Simulation summary

* AuGa4Ir3La2 (P-4m2): DFT (r2SCAN) reflectance at a wavelength of 450 nm 53 %, reflectance at a wavelength of 550 nm 51 %, reflectance at a wavelength of 633 nm 53 %, reflectance at a wavelength of 650 nm 54 %
* Ir3Mo (Pmmn): DFT (r2SCAN) reflectance at a wavelength of 450 nm 65 %, reflectance at a wavelength of 550 nm 63 %, reflectance at a wavelength of 633 nm 62 %, reflectance at a wavelength of 650 nm 63 %
* Ca2P2PtRh (Pmc21): DFT (r2SCAN) reflectance at a wavelength of 450 nm 44 %, reflectance at a wavelength of 550 nm 46 %, reflectance at a wavelength of 633 nm 44 %, reflectance at a wavelength of 650 nm 45 %
* LaAg2Ga2 (I4/mmm): DFT (r2SCAN) reflectance at a wavelength of 450 nm 47 %, reflectance at a wavelength of 550 nm 53 %, reflectance at a wavelength of 633 nm 57 %, reflectance at a wavelength of 650 nm 58 %
* Ba3In8Sn3 (Immm): DFT (r2SCAN) reflectance at a wavelength of 450 nm 66 %, reflectance at a wavelength of 550 nm 64 %, reflectance at a wavelength of 633 nm 63 %, reflectance at a wavelength of 650 nm 63 %
* AgGa7Al3 (P3m1): DFT (r2SCAN) reflectance at a wavelength of 450 nm 84 %, reflectance at a wavelength of 550 nm 83 %, reflectance at a wavelength of 633 nm 83 %, reflectance at a wavelength of 650 nm 83 %
* Sr5Nb5O17 (Pnnm): DFT (r2SCAN) reflectance at a wavelength of 450 nm 14 %, reflectance at a wavelength of 550 nm 11 %, reflectance at a wavelength of 633 nm 10 %, reflectance at a wavelength of 650 nm 10 %
* Au3Ca2Sn (Pmm2): DFT (r2SCAN) reflectance at a wavelength of 450 nm 52 %, reflectance at a wavelength of 550 nm 47 %, reflectance at a wavelength of 633 nm 47 %, reflectance at a wavelength of 650 nm 48 %